DFT results

According to r2SCAN+rVV10, P21/c Pt5Se4(001) on P-4m2 InGaSb2(100) [zincblende (110)] (remark: this method failed a lab check: work of separation) has a work of separation of 0.97 J/m².
At the r2SCAN+rVV10 level, LaZn5(0001) grown on Ir2P(100) shows a work of separation of 4.20 J/m², a shortest distance across of 2.46 Å and a contact potential of -0.61 eV.